harmonic transition-state theory on r2SCAN+rVV10//rev-vdW-DF2 run on N₂O* dissociation to N₂* and O* on the Rh(111) surface at a Cp precoverage of 1.9 nm⁻², simulation cell of 1.57 nm² in the surface plane (remark: the same calculation in rev-vdW-DF2 missed its lab check on clean surfaces' barriers; the slab's lower magnetic state isn't used) finished: base-10 logarithm of the forward reaction rate constant in s⁻¹ at 200 °C = 12.4, base-10 logarithm of the forward reaction rate constant in s⁻¹ at 300 °C = 12.5, base-10 logarithm of the forward reaction rate constant in s⁻¹ at 400 °C = 12.6, log10 of the reverse rate constant in s⁻¹ at 300 °C, per site at unit coverages = -10.1, log10(reaction probability per collision from the gas) at 300 °C, site blocking by the layer ignored = 0.0
harmonic transition-state theory on optB88-vdW//rev-vdW-DF2 run on surface reaction Ni(PF₃)₃_ads → Ni(PF₃)₂_ads + PF₃_ads on NiAl(100), Al termination (remark: the same calculation in rev-vdW-DF2 missed its lab check on barriers; only an estimate, as no saddle converged) finished: base-10 logarithm of the forward reaction rate constant in s⁻¹ at 200 °C = 7.4, base-10 logarithm of the forward reaction rate constant in s⁻¹ at 300 °C = 8.6, base-10 logarithm of the forward reaction rate constant in s⁻¹ at 400 °C = 9.4, log10 of the reverse rate constant in s⁻¹ at 300 °C, per site at unit coverages = -12.4